Formula; Case; Functional; Remark; Result
clean (101) face of TiO2 in the anatase structure; "surface Ti atom (bonded to 5 O, and to O of the adsorbate; 0.7 Å below the adsorbate-free surface's top heavy atom) beside the adsorbed product of the step MoO2Cl2 → MoO2Cl* + Cl*, adsorption density 0.86 nm⁻²"; HSE06 ΔSCF on r²SCAN+rVV10 geometries; "its lab check passed, but had no case like this; its calibration, in a metal, may not carry over; the product may have lower forms; less sure for a transition metal in a compound"; Ti 2p3/2 XPS binding energy referred to the vacuum level of the surface before adsorption and calibrated to a single measured peak 463.64 eV
amorphous In-Ga-Zn oxide (In:Ga:Zn = 1:2:1); "O atom (neighbours Zn at 1.91 Å (which has 4 O), Ga at 1.94 Å (4 O), Zn at 2.14 Å (5 O), In at 2.15 Å (6 O); 3.27 Å from the defect) at an O vacancy holding two H (charge +1; as H2; the missing O was bonded to 1 In, 1 Ga and 1 Zn; nearest metals Ga at 2.0 Å, Zn at 2.0 Å, In at 2.9 Å, Ga at 3.1 Å and Ga at 3.2 Å)"; DFT-r2SCAN; "not checked against measurements; a learned potential made the glass; this form is never the stable one in HSE06"; "isotropic component of the ¹⁷O hyperfine tensor -28.0 MHz; ¹⁷O hyperfine principal value (smallest in magnitude) -20.0 MHz; principal value of A(¹⁷O) with the second-largest magnitude -20.1 MHz; oxygen-17 principal hyperfine parameter A of largest magnitude -44.0 MHz"